PET-OMat-S (machine-learned potential) predicts that Fe₇Ni₂ (P3̄m1, No. 164) has a C44 of 56.50 GPa, an isotropic Poisson ratio (VRH) of 0.319, a longitudinal wave speed cL in a polycrystal of 5.491 km s⁻¹, a shear sound speed (polycrystalline) of 2.830 km s⁻¹ and a Debye temperature from elastic wave velocities of 417.8 K.

PET-MAD-S 1.6 (machine-learned potential) gives CsK₃Cl₈F₄ (I4/mmm, No. 139) a C44 of 0.33 GPa and an isotropic Poisson ratio (VRH) of 0.377.

HSE06 hybrid DFT gives CrCu₇ (Fm3̄m, No. 225) a C44 of 78.01 GPa, a maximum atom-resolved spin moment of 3.889 μB, an isotropic Poisson ratio (VRH) of 0.317, a longitudinal wave speed cL in a polycrystal of 4.700 km s⁻¹, a shear sound speed (polycrystalline) of 2.434 km s⁻¹ and a Debye temperature from elastic wave velocities of 348.8 K.

SevenNet-l3i5+D3(BJ) (machine-learned potential) predicts that La₆IrO₁₂ (R3̄, No. 148) has a C44 of 43.92 GPa, an isotropic Poisson ratio (VRH) of 0.334, a longitudinal wave speed cL in a polycrystal of 5.181 km s⁻¹, a shear sound speed (polycrystalline) of 2.584 km s⁻¹ and a Debye temperature from elastic wave velocities of 343.4 K.

MACE-MPA-0 (machine-learned potential) gives InAl₄As₄Sb (R3m, No. 160) a C44 of 23.84 GPa, an isotropic Poisson ratio (VRH) of 0.314, a Vickers hardness predicted by an empirical model of 4.120 GPa, a longitudinal wave speed cL in a polycrystal of 4.913 km s⁻¹, a shear sound speed (polycrystalline) of 2.558 km s⁻¹ and a Debye temperature from elastic wave velocities of 288.9 K.

rigid-ion Morse (force field) gives MgAl₂SnO₆ (P3̄m1, No. 164) (remark: doubtful: it relaxed to a cell whose proportions differ from the given one's by over 8%) a C44 of 88.70 GPa, an isotropic Poisson ratio (VRH) of 0.281, a longitudinal wave speed cL in a polycrystal of 7.375 km s⁻¹, a shear sound speed (polycrystalline) of 4.069 km s⁻¹ and a Debye temperature from elastic wave velocities of 615.8 K.

MACE-MPA-0 (machine-learned potential) gives HgCd₃Se₂Te₂ (R3m, No. 160) a C44 of 11.00 GPa, an isotropic Poisson ratio (VRH) of 0.338, a longitudinal wave speed cL in a polycrystal of 3.024 km s⁻¹, a shear sound speed (polycrystalline) of 1.495 km s⁻¹ and a Debye temperature from elastic wave velocities of 154.9 K.

PET-OMat-S (machine-learned potential) predicts that LiCu₄S₄ (P3̄m1, No. 164) has a C44 of 6.64 GPa, an isotropic Poisson ratio (VRH) of 0.361, a longitudinal wave speed cL in a polycrystal of 4.061 km s⁻¹, a shear sound speed (polycrystalline) of 1.895 km s⁻¹ and a Debye temperature from elastic wave velocities of 251.3 K.

EAM (force field) gives Au₄Ag₅ (I4/mmm, No. 139) a C44 of 49.99 GPa, an isotropic Poisson ratio (VRH) of 0.377, a longitudinal wave speed cL in a polycrystal of 3.374 km s⁻¹, a shear sound speed (polycrystalline) of 1.500 km s⁻¹ and a Debye temperature from elastic wave velocities of 196.5 K.

PET-OMat-S (machine-learned potential) gives RuPt₃Ni₄Ge₄ (P3m1, No. 156) (remark: doubtful: it relaxed to a cell whose proportions differ from the given one's by over 8%) a C44 of 30.04 GPa, an isotropic Poisson ratio (VRH) of 0.405, a longitudinal wave speed cL in a polycrystal of 3.807 km s⁻¹, a shear sound speed (polycrystalline) of 1.519 km s⁻¹ and a Debye temperature from elastic wave velocities of 210.3 K.

PET-OMAD-S+D3(BJ) (machine-learned potential) gives Ag₂HgGeS₄ (I4̄2m, No. 121) a C44 of 18.39 GPa, an isotropic Poisson ratio (VRH) of 0.403, a longitudinal wave speed cL in a polycrystal of 3.849 km s⁻¹, a shear sound speed (polycrystalline) of 1.549 km s⁻¹ and a Debye temperature from elastic wave velocities of 187.2 K.

PET-OMAD-S (machine-learned potential) gives CuSnBi2 (I-42d) a C44 of 6.23 GPa, an isotropic Poisson ratio (VRH) of 0.463, a longitudinal wave speed cL in a polycrystal of 2.518 km s⁻¹, a shear sound speed (polycrystalline) of 0.665 km s⁻¹ and a Debye temperature from elastic wave velocities of 71.24 K.